Simulation summary

* a-HfO$_{2}$ (6.7 OH/nm²), reaction Hf(NMe2)4 → HfC8H24N4(H)* (in which the surface's O-H bond parts, with what it took from the surface in brackets; Hf(NMe2)4 = tetrakis(dimethylamido)hafnium) at a full inhibitor layer of p-toluidine (bound by toluidine + OH* → C7H8N* + H2O; 4.2 per nm²), less one molecule per cell,, 1.19 nm² cell: optB88-vdW//r2SCAN+rVV10 (remark: not checked against measurements; one patch of a glass that a learned potential made) transition-state energy (relative to the separated reactants) -0.53 eV, activation barrier (from the adsorbed state) 0.65 eV, reaction energy (from the separated reactants to the adsorbed products) -1.20 eV